Simulation summary

Compound; Symmetry; Method; Remark; Density of electronic states g(E) within roughly 0.2 eV on either side of the Fermi level [states/eV per atom]; Maximum spin magnetic moment on a single atom [μB]; Maximum absolute m_orb over all atomic sites [μB]
UIrSi3; #107; PBEsol+SOC; doubtful; 1.213; 1.448; 1.937